Computed values

Formula & Symmetry & Functional & Density of states within about 0.4 eV of the Fermi level [states/eV per atom] \\
\hline
Al8NiSc2 & P4/mmm, no. 123 & TASK & 0.270 \\